At the rev-vdW-DF2 level, the band of the symmetric Si-H stretch of SiH2 bonded to two Si (one mode per cell) at the reacting site after the step Si2H6(g) → Si2H5* + H* (at the two atoms of one dimer (bare Si and bare Si)) on Si (001) (2×1 phase, H-capped elsewhere) (cell area 2.4 nm²) (remark: the product may have lower forms) shows an average length of the stretching bonds of 1.503 Å.
According to DFT (PBEsol), the band of the C-C stretch of CH bonded to two C and Hf (the higher in wavenumber of 2 such; 2 modes per cell) at the reacting site after the step O-H* + O-Hf(C5H5)(NMe2)2* → (O)2Hf(C5H5)(NMe2)* + HNMe2 (earlier: HfCp(NMe2)3 binds at O-H and loses NMe2 as HNMe2) on OH-terminated amorphous SiO2 (4.1 OH nm⁻²) (cell area 1.5 nm²) (remark: one small patch, and a learned potential made the glass; the product may have lower forms) has an average length of the stretching bonds of 1.420 Å.
At the DFT (PBEsol) level, the band of the antisymmetric Si-H stretch of SiH2 bonded to I and N (one mode per cell) at the reacting site after the step N-H* + SiH2I2 → N-SiH2I* + HI on β-Si3N4(0001) with NH2 and NH coverages of 6.0 and 6.0 nm⁻² (cell area 1.5 nm²) (remark: the product may have lower forms) shows an average length of the stretching bonds of 1.494 Å.